First-principles data

LaAg2Zn(11-20) surface [R-3m], film thickness 4.6 Å
functional: DFT (PBEsol)
surface energy per unit area: 0.99 J m⁻²

Zr4GeC2S(11-20) surface [P-6m2], film thickness 6.7 Å
functional: DFT (PBEsol)
surface energy per unit area: 2.30 J m⁻²

RuNiGeSi(001) surface [P21], film thickness 4.6 Å
functional: DFT (PBEsol)
surface energy per unit area: 1.94 J m⁻²

TiAgAl2 [P4mm], (110) surface, 8.4 Å film
functional: DFT (r2SCAN)
surface energy per unit area: 1.32 J m⁻²

Zr2Ag3(110) surface [I4/mmm], film thickness 9.5 Å
functional: DFT (PBEsol)
surface energy per unit area: 1.55 J m⁻²

CrP(100) surface [I41md], film thickness 7.5 Å
functional: DFT (LDA)
remark: doubtful: it includes the strain energy of another functional's geometry
surface energy per unit area: 3.03 J m⁻²

ScNi2Ge2(100) surface [I4/mmm], film thickness 5.8 Å
functional: DFT (PBEsol)
surface energy per unit area: 1.78 J m⁻²

Mg4TiPt5(110) surface [P4/mmm], film thickness 6.2 Å
functional: hybrid DFT (HSE06)
remark: doubtful: it includes the strain energy of another functional's geometry
surface energy per unit area: 1.50 J m⁻²

Cr4AuGeC2(11-20) surface [P-6m2], film thickness 7.2 Å
functional: DFT (r2SCAN)
remark: doubtful: it includes the strain energy of another functional's geometry
surface energy per unit area: 1.54 J m⁻²

IrAuSn4(101) surface [P4/mmm], film thickness 11.3 Å
functional: hybrid DFT (HSE06)
remark: doubtful: it includes the strain energy of another functional's geometry
surface energy per unit area: 0.56 J m⁻²

KLuO2(11-20) surface [P63/mmc], film thickness 5.0 Å
functional: hybrid DFT (HSE06)
surface energy per unit area: 1.24 J m⁻²

MgCu2SnSe4(110) surface [Pmn21], film thickness 10.6 Å
functional: DFT (r2SCAN)
surface energy per unit area: 0.30 J m⁻²

HfMoN2(11-20) surface [P-6m2], film thickness 5.9 Å
functional: PET-OMAD-S (machine-learned potential)
surface energy per unit area: 2.27 J m⁻²

TiV2C2(010) surface [Immm], film thickness 4.0 Å
functional: HISS
remark: doubtful: it includes the strain energy of another functional's geometry
surface energy per unit area: 2.55 J m⁻²

Ca2Ga3Al [Cm], (010) surface, 9.0 Å film
functional: HSEsol
remark: doubtful: it includes the strain energy of another functional's geometry
surface energy per unit area: 1.04 J m⁻²

WO2 [Fm-3m], (111) surface, 14.1 Å film
functional: DFT (PBEsol)
surface energy per unit area: 1.09 J m⁻²

FeCuO3(0001) surface [R-3], film thickness 9.1 Å
functional: r2SCAN+rVV10
remark: not the ground state; doubtful: it includes the strain energy of another functional's geometry
surface energy per unit area: 0.82 J m⁻²

Hf2Mn3Ga(10-10) surface [P63/mmc], film thickness 12.7 Å
functional: DFT (PBEsol)
surface energy per unit area: 2.77 J m⁻²

Hf2Zr2N3(001) surface [C2/m], film thickness 10.8 Å
functional: HSE12s+SOC
remark: doubtful: it includes the strain energy of another functional's geometry
surface energy per unit area: 2.02 J m⁻²

ZrCuGeAs(100) surface [P4/nmm], film thickness 7.4 Å
functional: hybrid DFT (HSE06)
remark: doubtful: it includes the strain energy of another functional's geometry
surface energy per unit area: 1.65 J m⁻²

Rb2RhCo2S4(110) surface [Fmmm], film thickness 9.8 Å
functional: DFT (PBEsol)
surface energy per unit area: 0.88 J m⁻²

La3Ir(100) surface [Pnma], film thickness 3.7 Å
functional: hybrid DFT (HSE06)
remark: doubtful: it includes the strain energy of another functional's geometry
surface energy per unit area: 1.00 J m⁻²

Y3Sc7 [C2/m], (100) surface, 8.3 Å film
functional: PET-OMat-S (machine-learned potential)
surface energy per unit area: 1.04 J m⁻²

ZrO2 [C2/m], (110) surface, 9.0 Å film
functional: rigid-ion Morse (force field)
surface energy per unit area: 1.46 J m⁻²
observed: ZrO2 (monoclinic, P21/c): mean surface energy 1.9 J/m² (surface enthalpy, derived from experimental data)